DFT results

According to HISS, a missing Ge atom close to the GeO2/Ge(001) heterointerface (0.9 Å into the Ge from interface 1, at a site bonded to 2 Ge + 2 O) (remark: one site in one model; includes a wider rearrangement of the stack; the carrier is trapped on other atoms nearby; not converged with the cell's size; the same calculation in HSE06 missed its lab check) has an effective correlation energy U (charge -2) of 0.58 eV.